Simulation summary

Within r²SCAN, the (100) Sn₂Pt surface (P2₁/c) (12.1 Å film) is found to have an average nearest-neighbor distance of 2.632 Å, a z_max − z_min of the slab's atomic positions of 9.860 Å and a shortest nearest-neighbor distance of 2.601 Å.
Within AM05, a neutral calcium-site vacancy (VCa) in Cu₄AgCa₂As₃ (P4̄m2) (30-atom cell) is found to have a N(E) within ~0.4 eV of E_F of 0.302 states/eV per atom.
Cs₈SeCl₅Br₂ (P2/m) (far pair) was studied in r²SCAN+D3(BJ)-ATM, where its total spin magnetic moment of the cell equals 2 μB and its largest local spin magnetic moment μ_spin equals 0.874 μB.
Within r²SCAN+rVV10, a neutral Te-on-Se antisite (site 3 of 3) in ZnInGaSe3Te (P1) (35-atom cell, from the pure elements) is found to have an E_f of 0.58 eV.